r2SCAN gives W substituting for Ti in Zr2TiC3 (I4/mmm) (1 in 5) a density of states within about 0.4 eV of the Fermi energy of 0.190 states/eV per atom. LDA gives Co-site Fe (site 1 of 2) in Co$_3$NiSi$_8$ (P4/mmm) (1 in 12) a density of states within about 0.4 eV of the Fermi energy of 0.317 states/eV per atom. PBEsol predicts that a neutral C-on-Sn antisite in SnSi5CGe5 (Pmm2) (48-atom cell) has a density of states within about 0.4 eV of the Fermi energy of 0.122 states/eV per atom. r2SCAN gives Al-site Ga (site 3 of 3) in SrAl$_{12}$ (C2/m) (1 in 24) a density of states within about 0.4 eV of the Fermi energy of 0.388 states/eV per atom. OFR2 predicts that chromium monoboride (Cmcm) has a density of states within about 0.4 eV of the Fermi energy of 0.673 states/eV per atom. HSE06 predicts that a neutral Pt vacancy (9-fold site) in CaPt3P (C2/m) (30-atom cell) has a density of states within about 0.4 eV of the Fermi energy of 0.303 states/eV per atom. r2SCAN gives Sc$_2$AuAl$_3$ (P6$_3$/mmc) a density of states within about 0.4 eV of the Fermi energy of 0.719 states/eV per atom. SG4 predicts that RhPtSi (F$\bar{4}$3m) has a density of states within about 0.4 eV of the Fermi energy of 0.326 states/eV per atom. r2SCAN+D3(BJ) gives neutral antisite As on the In sublattice (site 3 of 4) in In$_8$P$_7$As (Pmmm) (32-atom cell) a density of states within about 0.4 eV of the Fermi energy of 0.402 states/eV per atom. PBEsol predicts that neutral antisite Si on the B sublattice in YFe$_2$BSi (I4mm) (25-atom cell) (remark: doubtful: it relaxed to a cell whose proportions differ from the given one's by over 8%) has a density of states within about 0.4 eV of the Fermi energy of 0.827 states/eV per atom, a spin polarization around the Fermi energy of -32.31 %, a net spin magnetisation per cell of 6.694 Bohr magnetons and a largest atomic spin magnetic moment of 1.090 Bohr magnetons. TASK predicts that SrPdSn$_3$ (I4mm) has a density of states within about 0.4 eV of the Fermi energy of 0.280 states/eV per atom. PBEsol predicts that B-site O (next to 5 B and 1 C) in B$_{13}$C$_2$ (R$\bar{3}$m) (1 in 52) has a density of states within about 0.4 eV of the Fermi energy of 0.135 states/eV per atom. PBEsol gives Mo2Ir3B5 (Imm2) a density of states within about 0.4 eV of the Fermi energy of 0.356 states/eV per atom. r2SCAN gives a neutral Ge monovacancy in ZrFe$_3$Ge$_2$ (P6$_3$/mmc) (36-atom cell) a density of states within about 0.4 eV of the Fermi energy of 0.621 states/eV per atom, a spin polarization around the Fermi energy of -16.92 %, a net spin magnetisation per cell of 42.86 Bohr magnetons and a largest atomic spin magnetic moment of 2.950 Bohr magnetons. r2SCAN gives a neutral Ge vacancy in Ni4AlGe (Pmc21) (24-atom cell) a density of states within about 0.4 eV of the Fermi energy of 0.679 states/eV per atom. optB88-vdW predicts that PtNiAl3 (P3m1) has a density of states within about 0.4 eV of the Fermi energy of 0.229 states/eV per atom. optB86b-vdW predicts that neutral antisite Al on the Fe sublattice in NbMnFeAl (F$\bar{4}$3m) (32-atom cell) has a density of states within about 0.4 eV of the Fermi energy of 0.931 states/eV per atom, a spin polarization around the Fermi energy of -45.05 %, a net spin magnetisation per cell of 6.569 Bohr magnetons and a largest atomic spin magnetic moment of 0.783 Bohr magnetons. mBEEF predicts that Ti$_6$Al$_2$C (Fm$\bar{3}$m) has a density of states within about 0.4 eV of the Fermi energy of 0.935 states/eV per atom, a spin polarization around the Fermi energy of -16.45 % and a largest atomic spin magnetic moment of 0.267 Bohr magnetons. HSE06 predicts that NbAu$_2$ (Cmcm) has a density of states within about 0.4 eV of the Fermi energy of 0.368 states/eV per atom. TM gives a substitutional Ge impurity in rhombohedral bismuth (R$\bar{3}$m) (1 in 32) (remark: doubtful) a density of states within about 0.4 eV of the Fermi energy of 0.251 states/eV per atom. SOGGA gives Mg$_4$La$_2$PdPt (Amm2) a density of states within about 0.4 eV of the Fermi energy of 0.571 states/eV per atom and an energy of mixing ΔE$_{mix}$ (reference states: Mg$_2$LaPd and Mg$_2$LaPt, both in space group Cmcm) of 0.481 meV atom⁻¹. r2SCAN gives Re substituting for Mo (6-fold site) in Mo5Ge3 (C2/c) (1 in 20) a density of states within about 0.4 eV of the Fermi energy of 0.671 states/eV per atom. PBEsol gives AgCo$_4$MnTe$_5$Se$_3$ (Cm) a density of states within about 0.4 eV of the Fermi energy of 0.433 states/eV per atom, a spin polarization around the Fermi energy of 0.95 %, a largest atomic spin magnetic moment of 3.454 Bohr magnetons and an energy of mixing ΔE$_{mix}$ (reference states: AgCo$_4$MnSe$_8$ and AgCo$_4$MnTe$_8$, both in space group F$\bar{4}$3m) of 16.24 meV atom⁻¹. rVV10 predicts that Mo-site W in MoReSn$_2$S$_8$ (P$\bar{6}$m2) (1 in 4) has a density of states within about 0.4 eV of the Fermi energy of 0.267 states/eV per atom. r2SCAN gives Sn substituting for Ni in NiB (Cmcm) (1 in 12) a density of states within about 0.4 eV of the Fermi energy of 0.404 states/eV per atom. TM predicts that Hf substituting for Zr in Mg3Zr2 (R-3m) (1 in 14) has a density of states within about 0.4 eV of the Fermi energy of 0.758 states/eV per atom. HSE06 predicts that Hf$_2$TiNi$_4$Si$_4$ (Immm) has a density of states within about 0.4 eV of the Fermi energy of 0.245 states/eV per atom. HSE06 predicts that neutral antisite W on the Ti sublattice in TiW$_6$ (R$\bar{3}$m) (28-atom cell) has a density of states within about 0.4 eV of the Fermi energy of 0.329 states/eV per atom. LAK predicts that Mg-site Cd (next to 10 Mg) in CaMg$_{11}$Pd (C2/m) (4.55% Cd) has a density of states within about 0.4 eV of the Fermi energy of 0.436 states/eV per atom. r2SCAN+rVV10 gives TaNb$_2$WTe$_8$ (Imm2) a density of states within about 0.4 eV of the Fermi energy of 0.599 states/eV per atom. HSE06 predicts that a neutral Li interstitial in Cu2HfAs2 (P-3m1) (30-atom cell) has a density of states within about 0.4 eV of the Fermi energy of 0.190 states/eV per atom. PBEsol predicts that Y substituting for La (9-fold site) in La4NiGa3 (Pmm2) (1 in 16) has a density of states within about 0.4 eV of the Fermi energy of 0.996 states/eV per atom.